## diffusion of the interstitial N along the Σ3 (112)[1-10] symmetric tilt grain boundary in CsCl-type IrAl
RPBE results
remark: not checked against measurements
migration barrier in the easiest direction minus the bulk's, plus the segregation energy: -0.85 eV